DFT results

formula  space group  theory  lowest ω_opt(Γ) (< 0 if imaginary) [1/cm]
Zr2C3  #63  PET-MAD-S 1.6 (machine-learned potential)  -453.9
CoMn2TiO6  #146  DFT (PBEsol)  161.0
Cs2AgSnBr5Cl  #107  PET-OMAD-S (machine-learned potential)  17.21
BiInCl6  #148  DFT (PBEsol)  58.60
NaCuCoTeSe  P3m1  PET-OMat-S (machine-learned potential)  21.12
HgGeTe  #31  PET-OMAD-S (machine-learned potential)  19.62
Pt5GeP  #123  MACE-MPA-0 (machine-learned potential)  45.97
SrSi4O9  #5  MACE-MPA-0 (machine-learned potential)  70.28